Simulation summary

Compound & Space group & Theory & Remark & Result \\
\hline
Ba₂Ga₆Sn₉Sb₂ & F-43m, cubic & r2SCAN+rVV10 & - & shear modulus 29 GPa; Young's modulus 71 GPa \\
(101)-oriented Cu₂₇Se₁₆ surface & Pmm2, orthorhombic & r2SCAN meta-GGA & perhaps lowered by a distortion & surface energy 0.40 J/m² \\
(001)-oriented Li₄SrO surface & P4/nmm, tetragonal & r2SCAN meta-GGA & on the SrO side of (001), N next to Sr, H to O & energy of NH3's fragments side by side in r2SCAN -0.31 eV \\
Li2TaNbO6 & R3 & r2SCAN meta-GGA & - & bulk modulus 125 GPa \\
(11-20)-oriented MgZnSi₂O₆ surface & R3, rhombohedral & r2SCAN meta-GGA & - & surface energy 1.27 J/m² \\
CuAlTe₂ & Pmc2₁, orthorhombic & r2SCAN+rVV10 & - & net moment 0.00 μB per atom \\
NiIn₃V₄O₁₆ & P-1, triclinic & r2SCAN+U & - & volume 12.9 Å³ per atom \\
Zn₂PdO₄ & Cmmm, orthorhombic & HSE06 hybrid DFT & - & net moment 0.00 μB per atom \\